{"formula": "SrCuW₂O₈", "sg": "P1̄", "xc": "r2SCAN", "me* [m_e]": 6.80}
{"formula": "Ca₂SnSe₃", "sg": "Immm", "xc": "r2SCAN+rVV10", "me* [m_e]": 0.17}
{"formula": "KLiMoO4·H2O", "sg": "Pbca", "xc": "r2SCAN", "me* [m_e]": 15.00}
{"formula": "P₄N₄Br₈", "sg": "P4₂/n", "xc": "r2SCAN+rVV10", "me* [m_e]": 1.20}
{"formula": "Rb₂Tl₄O₇", "sg": "P3̄1m", "xc": "r2SCAN", "me* [m_e]": 0.20}
{"formula": "PtSnS4", "sg": "C2/m", "xc": "r2SCAN+rVV10", "me* [m_e]": 0.71}
{"formula": "TeSe₃O", "sg": "P1", "xc": "r2SCAN+rVV10", "me* [m_e]": 1.80}
{"formula": "K₃Y₂RhO₆", "sg": "C2/m", "xc": "r2SCAN", "me* [m_e]": 5.10}